Computed values

| formula | space group | system | theory | result |
|---|---|---|---|---|
| Mg4HfN4 | Cmcm, no. 63 | - | r2SCAN meta-GGA | modulus of rigidity 68 GPa; Young's modulus 174 GPa |
| Cu3InTe2I2 | P-4m2, no. 115 | gap: HSE06, wavelength: 248, period: 100, width: 27, height: 150 | Meep, on r2SCAN with the gap of HSE06 | wire-grid PER at 248 nm 50.0 dB; WGP transmission T (λ = 248 nm) 50 % |